{"formula": "CuInSn", "sg": "F4̄3m", "case": "(110) face, 4.5 Å thick film", "xc": "GAM", "remark": "doubtful", "DOS within ~0.2 eV of EF [states/eV per atom]": 0.332}
{"formula": "Zr3Fe2Au", "sg": "P4/mmm", "case": "(101) surface, 8.9 Å film", "xc": "DFT-r2SCAN", "DOS within ~0.2 eV of EF [states/eV per atom]": 0.924}
{"formula": "As₂CuYb", "sg": "P4/nmm", "case": "(100) face, 9.7 Å thick film", "xc": "r²SCAN+SOC", "DOS within ~0.2 eV of EF [states/eV per atom]": 2.268}
{"formula": "Pt₃Rh", "sg": "R3̄m", "case": "(112̄0) face, 5.5 Å thick film", "xc": "vdW-DF-cx", "DOS within ~0.2 eV of EF [states/eV per atom]": 1.907}
{"formula": "B₆Sc₂Ti", "sg": "P6/mmm", "case": "(101̄0) face, 13.9 Å thick film", "xc": "r²SCAN+D3(BJ)-ATM", "DOS within ~0.2 eV of EF [states/eV per atom]": 0.302}
{"formula": "LaPd₂Sn₂", "sg": "C2/m", "case": "(100) face, 8.4 Å thick film", "xc": "vdW-DF-C09", "DOS within ~0.2 eV of EF [states/eV per atom]": 0.771}
{"formula": "GaRhZn₂", "sg": "P6₃/mmc", "case": "(0001) face, 11.9 Å thick film", "xc": "HSE12s", "DOS within ~0.2 eV of EF [states/eV per atom]": 0.427}
{"formula": "In₆Sn", "sg": "R3̄", "case": "(101̄0) face, 8.1 Å thick film", "xc": "MGGAC", "remark": "doubtful", "DOS within ~0.2 eV of EF [states/eV per atom]": 0.349}
{"formula": "AgIn₃", "sg": "P6̄m2", "case": "(112̄0) face, 4.8 Å thick film", "xc": "DFT-HSE06", "DOS within ~0.2 eV of EF [states/eV per atom]": 0.395}
{"formula": "Au4CuGa", "case": "(010) film, about 11 Å thick ({001} on the underlying tetragonal axes), with Pt for the outermost Au", "xc": "SOGGA", "DOS within ~0.2 eV of EF [states/eV per atom]": 0.376}
{"formula": "Sc3Te4", "sg": "C2/m", "case": "(001) surface, 18.8 Å film", "xc": "EV93", "DOS within ~0.2 eV of EF [states/eV per atom]": 0.524}
{"formula": "AuIn₄Rh", "case": "thin (101)-oriented layer, approximately 7 Å thick, {111} in cubic notation, with aluminum replacing the outermost indium", "xc": "DFT-HSE06", "remark": "doubtful", "DOS within ~0.2 eV of EF [states/eV per atom]": 0.478}
{"formula": "Ta10W", "sg": "C2/m", "case": "(100) surface, 17.5 Å film", "xc": "DFT-PBEsol", "DOS within ~0.2 eV of EF [states/eV per atom]": 1.131}
{"formula": "RuV₂", "sg": "P3̄m1", "xc": "OFR2", "DOS within ~0.2 eV of EF [states/eV per atom]": 0.755, "average Fermi velocity [10⁵ m/s]": 4.150}
{"formula": "MnCr2TeO8", "sg": "Cmmm", "case": "(100) surface, 9.5 Å film", "xc": "r²SCAN+rVV10", "remark": "not the ground state", "DOS within ~0.2 eV of EF [states/eV per atom]": 0.228, "spin polarisation near the Fermi level [%]": 100, "largest local magnetic moment (spin contribution) [μB]": 2.804}
{"formula": "monoclinic P₂W", "xc": "SCAN+rVV10", "DOS within ~0.2 eV of EF [states/eV per atom]": 0.258}
{"formula": "Al₂Ir₂La", "sg": "P4/nmm", "case": "(100) face, 12.8 Å thick film", "xc": "DFT-HSE06", "DOS within ~0.2 eV of EF [states/eV per atom]": 0.426}
{"formula": "AuSnSb2", "sg": "I-42d", "case": "(110) surface, 4.5 Å film", "xc": "r²SCAN+D3(BJ)", "DOS within ~0.2 eV of EF [states/eV per atom]": 0.626}
{"formula": "NbRhPtCu", "sg": "I-4m2", "case": "(100) surface, 7.8 Å film", "xc": "DFT-HSE06", "DOS within ~0.2 eV of EF [states/eV per atom]": 0.705}
{"formula": "CaPd₂Sn", "case": "thin (100)-oriented layer, roughly 8 angstroms thick, using the ordered phase's crystallographic axes, outermost tin atoms replaced by aluminum", "xc": "DFT-HSE06", "DOS within ~0.2 eV of EF [states/eV per atom]": 0.376}
{"formula": "HfMoSi", "sg": "P-62m", "xc": "DFT-PBEsol", "DOS within ~0.2 eV of EF [states/eV per atom]": 1.016, "VRH shear modulus G [GPa]": 95.79, "modulus of elasticity (Hill average) [GPa]": 247.1, "elastic tensor component C11 [GPa]": 323.6, "elastic tensor component C12 [GPa]": 131.7, "elastic tensor component C13 [GPa]": 149.4}
{"formula": "BSe₂Ta₂", "sg": "R3̄m", "case": "2D sheet, 2L", "xc": "DFT (LDA)", "DOS within ~0.2 eV of EF [states/eV per atom]": 0.358}
{"formula": "NNb₂Zr", "sg": "P4/nmm", "case": "(100) face, 6.6 Å thick film", "xc": "DFT-HSE06", "DOS within ~0.2 eV of EF [states/eV per atom]": 0.635}
{"formula": "GeMn₃", "sg": "P6₃/mmc", "case": "(0001) face, 8.2 Å thick film", "xc": "DFT-r2SCAN", "DOS within ~0.2 eV of EF [states/eV per atom]": 0.726, "spin polarisation near the Fermi level [%]": -7.80, "largest local magnetic moment (spin contribution) [μB]": 3.036}